Computed values

r2SCAN run on ZrRuZn4 (space group F-43m) finished: total magnetic moment per atom = 0.0 μB per atom
r2SCAN+U run on orthorhombic Ba2 In1 Lu1 O5 (space group Ima2), no spin finished: ρ_calc = 6.80 g/cc
r2SCAN run on monoclinic O5 Sb2 (space group C2/c) finished: shear modulus = 89 GPa, tensile modulus = 224 GPa
AFQMC on cohesion (with the RPA's size correction) run on tetragonal Cd1 Cs1 Na1 S2 (space group I-4m2) finished: AFQMC cohesive energy = 2.94 eV atom⁻¹, relative correlation contribution to the cohesive energy = 37 %
r2SCAN+U run on rhombohedral Ca6 Fe1 O12 Rh3 (space group R32) finished: shear modulus = 65 GPa, tensile modulus = 168 GPa
r2SCAN run on rhombohedral C1 Se1 Y2 (space group R-3m) finished: shear modulus = 73 GPa, tensile modulus = 178 GPa
r2SCAN+U run on tetragonal Ba1 O9 V4 (space group P4/n) finished: total magnetic moment per atom = 0.0 μB per atom
r2SCAN+rVV10 run on HgBiSb (space group C2/m) finished: cell volume per atom = 30 Å³ per atom
PBEsol+DMFT at 600 K with a fixed double counting, paramagnetic run on tetragonal Gd1 Ni2 P2 (space group I4/mmm) finished: energy gap from paramagnetic DMFT = 0.0 eV, mass enhancement m*/m from DFT+DMFT = 1.18, DMFT electronic specific heat coefficient per formula unit = 4.6 mJ/(mol K²), largest DMFT instantaneous local moment m_inst along the spin quantisation axis = 0.97 μB, largest persistent on-site moment along one axis in the paramagnetic DMFT solution = 0.03 μB
r2SCAN+U run on monoclinic O9 Ti1 V3 (space group P2_1) (remark: the magnetic order is undecided) finished: total magnetic moment per atom = 0.1 μB per atom
r2SCAN run on cubic K3AlF6 finished: cell volume per atom = 16 Å³ per atom
r2SCAN run on Er2Re3Co (space group P63/mmc) finished: shear modulus = 61 GPa, tensile modulus = 164 GPa